* ordered Zr0.75Ti0.25S2 (Pmm2, orthorhombic): LDA harmonic mean of the directional hole effective masses 0.385 m0
* karrooite (magnesium dititanate), under biaxial strain of +1% in the (100) plane: GFN1-xTB (tight binding) harmonic mean of the directional hole effective masses 0.758 m0, elastic strain energy 1.050 meV/atom, average in-plane stress (tensile positive) 1.653 GPa
* SnCsClI2 (P4/mmm, tetragonal): PBE harmonic mean of the directional hole effective masses 0.062 m0
* Ga2AlPAs2 (Imm2, orthorhombic): r2SCAN harmonic mean of the directional hole effective masses 0.207 m0, Hill shear modulus 49.44 GPa, Young's modulus (Voigt–Reuss–Hill average) 122.8 GPa, VRH Poisson's ratio 0.241, theoretical Vickers hardness (Hv, empirical model) 7.465 GPa
* SnCdS2 (R3m, rhombohedral): AM05 harmonic mean of the directional hole effective masses 0.784 m0
* Cd7S6Se (R3m, rhombohedral), under biaxial strain of -1.5% in the (0001) plane: PW91 harmonic mean of the directional hole effective masses 0.386 m0, elastic strain energy 3.357 meV/atom, average in-plane stress (tensile positive) -1.377 GPa
* BiHfSrKO6 (F-43m, cubic), under biaxial strain of +0.75% in the (001) plane: PBEsol (remark: doubtful) harmonic mean of the directional hole effective masses 1.343 m0
* trigonal Se (P3221), +6.75% shear strain between [1-100] and [0001]: PBE+D3(BJ) harmonic mean of the directional hole effective masses 0.179 m0, elastic strain energy 12.07 meV/atom, σ_shear 2.217 GPa; vs expt.: unstrained Se (trigonal, P3121): hole mass = 1.4 m_e (density-of-states)
* Ga3P2As (Imm2): PBE harmonic mean of the directional hole effective masses 0.150 m0
* Ba2TiPbO6 (Fm-3m): PBEsol (remark: doubtful) harmonic mean of the directional hole effective masses 1.123 m0
* ordered Ga0.4Al0.6As (R3m, rhombohedral): PBE harmonic mean of the directional hole effective masses 0.146 m0
* GeP (germanium phosphide), two-dimensional structure, ε_biax = -1% in plane: PBEsol harmonic mean of the directional hole effective masses 0.347 m0, elastic strain energy 2.045 meV/atom, average in-plane stress σ2D (+ tensile, − compressive) -1.030 N/m
* Bi2LaO4Cl (P4/mmm, tetragonal), fixed YBi2O4Cl cell: PBEsol harmonic mean of the directional hole effective masses 0.835 m0, Hill shear modulus 42.70 GPa, Young's modulus (Voigt–Reuss–Hill average) 112.4 GPa, elastic stiffness c11 191.4 GPa, elastic stiffness c12 108.7 GPa
* ordered Si2.5Ge0.5N4 (Pm, monoclinic), under biaxial strain of +3% in the (001) plane: PBE harmonic mean of the directional hole effective masses 1.067 m0, elastic strain energy 25.13 meV/atom, average in-plane stress (tensile positive) 11.94 GPa
* 24R-silicon carbide (R3m, rhombohedral), under biaxial strain of +3% in the (0001) plane: mBJ harmonic mean of the directional hole effective masses 0.532 m0; vs expt.: unstrained SiC (α, P63mc): hole mass = 1 m_e (weighted average)
* SnSiO4 (C2), -3% biaxial strain in the (001) plane, other dimensions held: PBE (remark: doubtful) harmonic mean of the directional hole effective masses 6.293 m0